{"compound": "Sr2TiNbO6", "space_group": "I4/m", "system": "+3% biaxial strain in the (001) plane", "method": "PBE", "out-of-plane strain normal to (001) [%]": -1.685}
{"compound": "MgV2O4", "space_group": "I41/amd", "system": "+1% (001) biaxial strain", "method": "PBEsol", "out-of-plane strain normal to (001) [%]": -1.285}
{"compound": "Ba2TiTaO6", "space_group": "P4/mmm", "system": "-2.25% (001) biaxial strain", "method": "PBE", "out-of-plane strain normal to (001) [%]": 1.606}
{"compound": "stannite-type CCdTS", "system": "-1.2% (001) biaxial strain", "method": "r2SCAN", "out-of-plane strain normal to (001) [%]": 1.595}
{"compound": "TiVO4", "space_group": "I-4m2", "system": "+1.2% (001) biaxial strain", "method": "PBE", "out-of-plane strain normal to (001) [%]": -1.795}
{"compound": "Ag2ZnGeS4", "space_group": "I-4", "system": "+1.5% (001) biaxial strain", "method": "LDA", "out-of-plane strain normal to (001) [%]": -2.265}
{"compound": "KLaMg2O4", "space_group": "P4/mmm", "system": "-3% (001) biaxial strain", "method": "PBEsol", "out-of-plane strain normal to (001) [%]": 1.269}
{"compound": "anatase-type SnO2", "space_group": "I41/amd", "system": "+1.2% biaxial strain in the (001) plane", "method": "PBEsol", "out-of-plane strain normal to (001) [%]": -1.298}
{"compound": "KLaZr2O6", "space_group": "I-42m", "system": "+0.8% biaxial strain in the (001) plane", "method": "PBE", "out-of-plane strain normal to (001) [%]": -0.515}
{"compound": "Nb3Si", "space_group": "I-4", "system": "-2.25% (001) biaxial strain", "method": "PBE", "out-of-plane strain normal to (001) [%]": 2.096}
{"compound": "Hf2Ta3Nb2C7", "space_group": "I4mm", "system": "+1% biaxial strain in the (001) plane", "method": "PBEsol", "out-of-plane strain normal to (001) [%]": -0.335}
{"compound": "TlSbO2", "space_group": "P4mm", "system": "-1.5% biaxial strain in the (001) plane", "method": "PBE+D3(BJ)", "out-of-plane strain normal to (001) [%]": 1.780}
{"compound": "ordered Cd0.2Mg0.8O", "space_group": "I-4m2", "system": "+1.6% (001) biaxial strain", "method": "r2SCAN", "out-of-plane strain normal to (001) [%]": -2.586}
{"compound": "In3PSb2", "space_group": "I-4m2", "system": "+1% biaxial strain in the (001) plane", "method": "PBE", "out-of-plane strain normal to (001) [%]": -1.042}
{"compound": "Co4NiAl5", "space_group": "P4/m", "system": "-3.6% biaxial strain in the (001) plane", "method": "PBE", "out-of-plane strain normal to (001) [%]": 5.873}
{"compound": "ordered Cu2Sb0.5As0.5", "space_group": "P4mm", "system": "+2.25% (001) biaxial strain", "method": "PBE", "remark": "doubtful", "out-of-plane strain normal to (001) [%]": -1.994}
{"compound": "Sr2HfSnO6", "space_group": "I4/m", "system": "+1.5% biaxial strain in the (001) plane", "method": "PBEsol", "out-of-plane strain normal to (001) [%]": -0.851}
{"compound": "Pb3SnTe4", "space_group": "P4/mmm", "system": "+1.2% biaxial strain in the (001) plane", "method": "PBE", "out-of-plane strain normal to (001) [%]": -0.080}
{"compound": "Rb3TiF7", "space_group": "P4/mbm", "system": "-0.5% biaxial strain in the (001) plane", "method": "PBE", "out-of-plane strain normal to (001) [%]": 0.400}
{"compound": "β-tin-type indium(III) antimonide", "system": "+1% (001) biaxial strain", "method": "r2SCAN", "out-of-plane strain normal to (001) [%]": -0.818}
{"compound": "rutile germania", "space_group": "P42/mnm", "system": "+2% (001) biaxial strain", "method": "PBEsol", "out-of-plane strain normal to (001) [%]": -1.155}
{"compound": "CuGaAl", "space_group": "Fmmm", "system": "+3% biaxial strain in the (001) plane", "method": "PBEsol", "out-of-plane strain normal to (001) [%]": -2.614}
{"compound": "Cu2ZnSnS4 (copper zinc tin sulfide)", "space_group": "I-4", "system": "+2% (001) biaxial strain", "method": "PBEsol", "out-of-plane strain normal to (001) [%]": -2.586}
{"compound": "TiNbRu4Al2", "space_group": "P4/mmm", "system": "-2% biaxial strain in the (001) plane", "method": "r2SCAN", "out-of-plane strain normal to (001) [%]": 1.706}